{"compound": "isolated slab with 5 metal-atom layers built from bulk ferroelectric Pca21 HfO2 in the (111) orientation", "system": "bulk polarization along c, 1×2 supercell, F⁻ bound to the positive termination and F in place of O on the negative one, 3 of each per 90 Å² cell", "method": "r²SCAN on r²SCAN+rVV10 geometries", "remark": "not checked against measurements", "energy of the crystal that it was cut from relative to the bulk monoclinic (P21/c) phase [meV per cation]": 61.7, "vacuum level at the polarization's positive face minus that at its negative face [eV]": 0.72}
{"compound": "Si-terminated fluorite CoSi2(111) with a flat, clean surface", "system": "terminated with the top layer 1.53 Å above the next ((Si)) layer, (1×1) surface cell", "method": "r²SCAN + Boltzmann transport", "remark": "this method missed its lab check on pure metals", "diffuseness 1 - p of electron scattering (share of drift momentum lost, 0 if specular)": 0.315, "added resistivity times thickness per surface of a thick film [μΩ cm nm]": 5.94, "diffuseness 1 - p of electron scattering (share of drift momentum lost, 0 if specular) (before relaxation)": 0.309, "added resistivity times thickness per surface of a thick film (if it were fully diffuse) [μΩ cm nm]": 18.88}
{"compound": "bare NiSi(010), in the setting Pnma, whose b is the shortest axis", "system": "surface Si atom (bonded to 4 Ni and Si, and to Si of the adsorbate; 0.1 Å above the adsorbate-free surface's top heavy atom) beside intact adsorbed SiH3Cl, coverage 0.89 per nm²", "method": "PBEsol ΔSCF on r²SCAN+rVV10 geometries", "remark": "its lab check passed, but had no case like this; the thin slab distorts; the surface is metastable, as it has a lower form; partly dissociated, with a bond stretched by over 18%; at best metastable, as a reacted form is lower", "core-level Si 2p3/2 binding energy (from the Fermi level, calibrated to one measured line) [eV]": 99.35, "core-level Si 2p3/2 binding-energy shift (relative to the substrate's own line) [eV]": -0.42}
{"compound": "otherwise H-covered Ge(001)-2×1, strained by −1.5% in its plane", "system": "reaction Cl* + H* → HCl(g) (recombinative desorption) at the two atoms of one dimer (Ge-Cl and Ge-H), 2.48 nm² cell", "method": "r²SCAN+rVV10", "Cl-H distance at the transition state (a bond that the reaction forms) [Å]": 1.38, "Ge-H distance at the transition state (a bond that the reaction breaks) [Å]": 2.18, "Ge-Cl distance at the transition state (a bond that the reaction breaks) [Å]": 2.70, "lower bound on the transition state's imaginary frequency [cm-1]": 65}
{"compound": "the reaction Si3H8* + Br* → SiH3SiH2SiH2* + HBr* on Si-terminated tetragonal WSi2(112)", "method": "r²SCAN+rVV10//rev-vdW-DF2", "remark": "not checked against measurements", "reaction energy (each species adsorbed separately) [eV]": 0.65}
{"compound": "clean TiN(100) surface", "system": "reaction IMe → C5H7N2* + H* (by C-H scission, on the surface's metal atoms; IMe = 1,3-dimethylimidazol-2-ylidene), 10 Pa gas pressure, 1.16 nm² cell", "method": "transition-state theory on r²SCAN+rVV10", "remark": "this method missed its lab check on sticking probabilities", "Arrhenius activation energy of the reaction from the adsorbed state (250 °C) [eV]": 1.34, "log10 of the prefactor of the reaction from the adsorbed state in s⁻¹ (250 °C)": 12.6, "log10 of the rate constant of the reaction from the adsorbed state in s⁻¹ (250 °C)": -0.3, "log10 of the reverse rate constant in s⁻¹ (250 °C)": -0.1, "log10 of the reaction probability per collision (250 °C)": -3.9}
{"compound": "bare amorphous Al2O3", "system": "Al atom (in C2H6Al; bonded to 2 C, and to 2 O of the surface) of reacted AlMe2Cl (split into C2H6Al (on Al and O) and Cl (on Al)), coverage 0.90 per nm²", "method": "HSE06 ΔSCF on r²SCAN+rVV10 geometries", "remark": "its lab check passed, but had no case like this; one small patch, and a learned potential made the glass; other products may be lower", "core-level Al 2p3/2 binding-energy shift (relative to the substrate's own line) [eV]": 0.02}
{"compound": "vapor-phase SiH2 insertion into a bond of NbF5 producing Nb(SiH2F)F4", "method": "ωB97X-D3(BJ)", "Hirshfeld charge on the Nb in the product [e]": 0.96, "Hirshfeld charge on the Si in the product [e]": 0.28}